Within r²SCAN, CaZn(SCN)4 (C2) is found to have a heat of formation of -0.2 eV per atom.
Within r²SCAN+rVV10, CuYS2 (P3m1) is found to have a heat of formation of -1.6 eV per atom.
AlCuK2F6 (Fm-3m) was studied in r²SCAN, where its heat of formation equals -3.0 eV per atom.
SrAg2Sb2 (C2/m) was studied in PBEsol, where its heat of formation equals -0.5 eV per atom.
Within r²SCAN+rVV10, BiSF (Pnma) is found to have a heat of formation of -1.4 eV per atom.
Li2Si (R-3m) was studied in r²SCAN, where its heat of formation equals -0.2 eV per atom.
Within r²SCAN, CdLiSb (F-43m) is found to have a heat of formation of -0.4 eV per atom.
Within r²SCAN, Mg2NaSe2Cl (Pmc21) (ISPIN = 1) is found to have a heat of formation of -1.6 eV per atom.
Nb2InO5 (Cmmm) was studied in r²SCAN, where its heat of formation equals -2.4 eV per atom.
CrLi2O3 (Immm) was studied in HSE06, where its heat of formation equals -2.0 eV per atom.
Within r²SCAN+rVV10, Sn3Th2La3C (P63/mcm) is found to have a heat of formation of -0.7 eV per atom.
TcAgO4 (Pmn21) was studied in r²SCAN, where its heat of formation equals -1.2 eV per atom.
In the lab, BiF3 (Fm-3m) shows a formation enthalpy of -904 kJ/mol (cubic). Within PBE, cubic BiF3 is found to have a heat of formation of -2.1 eV per atom.
LaIr3In2 (P6/mmm) was studied in r²SCAN, where its heat of formation equals -0.4 eV per atom.
SnCuLaH (P-3m1) was studied in r²SCAN, where its heat of formation equals -0.6 eV per atom.
Within r²SCAN+rVV10, Al3Cu (P4/mmm) is found to have a heat of formation of -0.1 eV per atom.
Within HSE06, CdLi2SiTe4 (P-42m) is found to have a heat of formation of -0.6 eV per atom.
Within r²SCAN, CsLaGeTe4 (P21) is found to have a heat of formation of -1.1 eV per atom.
RbNa3HF3 (Pm-3m) was studied in r²SCAN, where its heat of formation equals -2.1 eV per atom.
ZrSe2 (R-3m) was studied in HSE06+D3, where its heat of formation equals -1.5 eV per atom.
Zn7Ni5 (Pmmm) was studied in r²SCAN, where its heat of formation equals -0.2 eV per atom.
SrSiTeO6 (P312) was studied in r²SCAN, where its heat of formation equals -2.3 eV per atom.
Within r²SCAN, ZrTiOs2 (P4/mmm) is found to have a heat of formation of -0.7 eV per atom.
Within r²SCAN, Sn2AuNi (P63/mmc) is found to have a heat of formation of -0.2 eV per atom.
Within r²SCAN+rVV10, In5Sb (Cmmm) is found to have a heat of formation of 0.0 eV per atom.
Within r²SCAN+rVV10, Hg2RbAsBr2 (Amm2) is found to have a heat of formation of -0.8 eV per atom.
TcMoTi2 (Fm-3m) was studied in PBEsol, where its heat of formation equals -0.2 eV per atom.
Within r²SCAN, AuRa3 (P6322) is found to have a heat of formation of -0.4 eV per atom.
RbCaICl2 (Cmcm) was studied in r²SCAN+rVV10, where its heat of formation equals -2.3 eV per atom.
Within r²SCAN, SnPtRh2 (P4/mmm) is found to have a heat of formation of -0.3 eV per atom.
Within r²SCAN+rVV10, GaMgCl3 (Pm-3m) is found to have a heat of formation of -1.6 eV per atom.
Within r²SCAN, AlOsLaCa (R3m) is found to have a heat of formation of -0.2 eV per atom.